DFT results

Li₁₂CaGe₄ (Im3̄, cubic), no spin by r2SCAN -> enthalpy of formation -0.06 eV per atom
ThMgSn (I4/mmm) by r2SCAN -> average volume per atom 27.2 A^3/atom
Na₈PdBi₇Sb₂ (Pm, monoclinic), wavelength: 633, thickness: 10 by r2SCAN+rVV10 -> polarization-dependent reflectance difference (633 nm) 69 points
Pb2TeO5 (C2/c) by r2SCAN+rVV10 -> enthalpy of formation -1.32 eV per atom
ThRhSb (F-43m) by r2SCAN -> mass density 10.07 g cm⁻³, crystal binding energy relative to isolated atoms 5.82 eV per atom
RaAc₂Te₃S₃ (P2₁/m, monoclinic) by r2SCAN+rVV10, for the best-conducting or the mean polarisation -> energy ħω_pl of the lowest plasma resonance (highest-conductivity or mean polarisation) 2.67 eV
Ru₃OsB₈ (Pmm2, orthorhombic) by LDA -> inverse absorption coefficient α⁻¹ at 30.4 nm from time-dependent density functional theory 23.6 nm, inverse absorption coefficient α⁻¹ at 58.4 nm from time-dependent density functional theory 5.4 nm, reflectivity at 30.4 nm (TDDFT) 1.44 %, reflectivity at 58.4 nm (TDDFT) 32.9 %
Mg₂Pt (I4/mcm, tetragonal) by PBEsol with the coupling to phonons -> linear specific heat coefficient 2.59 mJ/(mol K²)